Calculated properties

| compound | symmetry | theory | computed band gap [eV] |
|---|---|---|---|
| CsAsO3 | P21/c | DD-r2SCANH with spin-orbit coupling | 7.87 |